Co substituting for Si at the coincidence interface of Si-terminated CoSi2(111) with bcc Ta(110), one antisite atom per 1.22 nm², matched at 5:8 surface cells, rotated by 24.7°, Ta strained by 0.5% and -1.5%
functional: RPBE
remark: the same calculation in r2SCAN missed its lab check; an idealized interface, with no sites tried inside the Ta; the conductor would break within itself first
antisite-induced change in W_sep per atom, Rice–Wang thermodynamic model, antisite on the CoSi2 fracture surface (negative if embrittling): -0.12 eV

atomic N adsorbed on TiN(111), with a full layer of O in the places of the next N, and H on one O in three, 1.08/nm² coverage
functional: rev-vdW-DF2
remark: not checked against measurements; an idealized termination; a bond of the surface opens
adsorption energy, defined as E(adsorbate/surface) − E(surface) − E(free adsorbate): -5.31 eV
adsorption energy referenced to half a gas-phase N2 molecule: -0.15 eV

the gas-phase ion-pair formation e⁻ + SbOCl3 → SbOCl2⁺ (rearranged) + Cl⁻ + e⁻
functional: B2GP-PLYP-D3(BJ)//ωB97X-D3(BJ)
remark: not checked against measurements
thermochemical threshold Eth(0 K): 8.51 eV

beta-gallium oxide (C2/m, monoclinic), N_i, energetically preferred configuration in each charge state
functional: DD-r2SCAN
remark: not checked against measurements
(0/-1) charge transition level above the VBM: 3.51 eV
shift per unit pressure of the (0/-1) defect level measured from the valence band edge, ET − EV: -9 meV/GPa
shift per unit pressure of the (0/-1) trap depth measured from the conduction band edge, EC − ET: 54 meV/GPa

diamond cubic silicon (Fd-3m, cubic), Sn_Si-V_Si associate, charge +1, spin 1/2, about C2h symmetry, nucleus: Si with 4 Si at 2.36 to 2.39 Å, 3.92 Å from the atom with the most spin, mean of 2 alike
functional: DD-PBE0 on HSE06 geometries
remark: sensitive to the k-mesh; the isotropic part lacks core polarization
²⁹Si isotropic hyperfine coupling constant: -7.70 MHz
²⁹Si dipolar hyperfine coupling T (A∥ = a_iso + 2T): -1.97 MHz

polar orthorhombic (Pca21) Hf0.5Zr0.5O2 with Sr on 3.12% of the cation sites and compensating vacancies on 1.56% of the O sites, (111) film, +1% epitaxial strain, one Zr16Hf15SrO63 SQS supercell
functional: r2SCAN
remark: not checked against measurements
⟨ε^S⟩, static relative permittivity: 25.0
static relative permittivity εr along the film normal at constant strain: 24.4
ε∞ (mean): 4.81
ε11^S (static, a = long axis): 21.5
strain-clamped static dielectric constant εbb: 26.7
static k value along the polar c axis at fixed strain: 26.9

CHCHCO_ads on copper (111)
functional: optB88-vdW//rev-vdW-DF2
remark: the same calculation in rev-vdW-DF2 missed its lab check
ΔEf (vs. CH4(g), H2O(g), H2(g)): 5.15 eV

interstitial Ga in amorphous Si3N4, charge state +3, ground-state site in each structural model, averaged over models
functional: r2SCAN
remark: a learned potential made the glass; the guest binds to a flaw of the glass in some cells
net Bader charge of Ga: 1.73 e
total spin moment of the cell: 0 μB

InGaZnO4 (R3m) with Hf on 11.1% of the Zn sites (1.4×10²¹ cm⁻³), crystal with Ga and Zn in separate layers, periodic array of neutral dopants, at the undoped r2SCAN lattice, no spin-orbit coupling
functional: HSE06 on r2SCAN geometries
remark: this method missed its lab check
calculated bandgap shift upon doping, measured between the host-like band edges: -0.116 eV

4H-LaAlO3, at zero stress
functional: HSE06 on r2SCAN+rVV10 geometries
remark: not checked against measurements; the 4H hexagonal cell's phonons weren't tested
ΔE vs. perovskite: 368.4 meV per formula unit

hexagonal germanium dioxide, W_Ge
functional: HSE06
emission FWHM at 300 K for hole capture in charge state +1: 0.83 eV

a shorted capacitor of tetragonal (P4mm) PbTiO3 (001) between SrO-ended SrRuO3(001) electrodes, 17 cation planes thick, ending in TiO2, cubic perovskite SrRuO3 strained to fit the film, abrupt single-domain model, with Zr in place of all the outermost cations at its top interface, polarized toward the top interface, planes counted from the interface that the polarization points away from
functional: r2SCAN+rVV10
remark: not checked against measurements
avg. cation Bader charge, cation plane no. 13: 2.31 e
avg. cation Bader charge, cation plane no. 14: 1.44 e
avg. cation Bader charge, cation plane no. 15: 2.31 e
avg. cation Bader charge, cation plane no. 16: 1.45 e
avg. cation Bader charge, cation plane no. 17: 2.59 e